DFT results

Calculations on tetragonal YNi2Al (space group P4/mmm) (fixed ScNi2Al cell) with DFT-PBEsol yield a density of states within about 0.2 eV of the Fermi level of 0.564 states/eV per atom, a mean Fermi velocity of 4.965 10⁵ m/s, a Drude plasma energy (mean over directions) of 5.960 eV, a Drude plasma energy (in the basal plane) of 5.799 eV, a Drude plasma energy (along c) of 6.268 eV and a resistivity times mean free path, ρλ (mean over directions) of 8.270 10⁻¹⁶ Ω m².
With HSEsol, we obtain for Ag3PSe4 (space group Pmn21) a calculated band gap of 1.33 eV.
With DFT (r2SCAN), we obtain for cubic beryllium peroxide (space group Pa-3) (remark: without LO-TO splitting) a highest zone-center phonon frequency of 964 cm-1.
With HSEsol+SOC, we obtain for tetragonal Nb4GaSi (space group I422) a density of states within about 0.2 eV of the Fermi level of 0.511 states/eV per atom.
With hybrid DFT (HSE06), we obtain for monoclinic Pb2Sn2Te3Se (space group Cm) a formation energy of -0.39 eV/atom.
Calculations on monoclinic Ru2Rh (space group C2/c) (fixed Ru2Ni cell) with hybrid DFT (HSE06) yield a density of states within about 0.2 eV of the Fermi level of 0.586 states/eV per atom.
Calculations on orthorhombic Ga5P3As2 (space group Imm2) with PET-MAD-S 1.6+D3(BJ) (machine-learned potential) yield a shear modulus (Hill average) of 46.25 GPa, a Young's modulus (Hill average) of 114.8 GPa, a Poisson's ratio (Hill average) of 0.241, a Vickers hardness (empirical estimate) of 6.983 GPa, a longitudinal speed of sound in a polycrystal of 5.372 km/s and a transverse speed of sound in a polycrystal of 3.136 km/s.
Calculations on tetragonal RbKCdS2 (space group I-4m2) with DFT-PBEsol (remark: without LO-TO splitting) yield a highest zone-center phonon frequency of 307 cm-1.
Calculations on monoclinic Cs2Cd2SnTe4 (space group C2/m) with PBE0 yield a calculated band gap of 2.12 eV.
Calculations on β-anhydrous oxalic acid (4 GPa) with TASK yield a calculated band gap of 3.97 eV.
With HSE06+BSE, we obtain for alpha-cristobalite SiO2 (space group P41212) (+2% biaxial strain in the (100) plane, other dimensions held) a binding energy of the lowest direct exciton of 1.365 eV and a refractive index at 589 nm with excitons of 1.529. When unstrained SiO2 (low (α) cristobalite, P41212) is measured, the refractive index is 1.48 (at 589 nm, mean index). When unstrained SiO2 (α-quartz, P3121) is measured, the exciton binding energy is 0.6 eV (single crystal, approximate, absorption edge minus first exciton peak).
With DFT (LDA), we obtain for cubic Mg2ScZn (space group F-43m) a calculated band gap of 0.00 eV.
With TM, we obtain for hexagonal Ca3As2P (space group P-62m) a formation energy of -1.13 eV/atom.
Calculations on luzonite (Cu3AsS4) (+1% strain applied along the [100] axis) with HSE03 yield an energy relative to the unstrained cell of 0.330 meV/atom and a uniaxial stress, positive in tension of 0.588 GPa.
With hybrid DFT (HSE06), we obtain for orthorhombic YAgTe2 (space group Pmm2) (remark: doubtful: it includes the strain energy of another functional's geometry) a formation energy of -1.03 eV/atom.
With hybrid DFT (HSE06), we obtain for tetragonal BaNiSn3 (space group I4mm) a calculated band gap of 0.00 eV.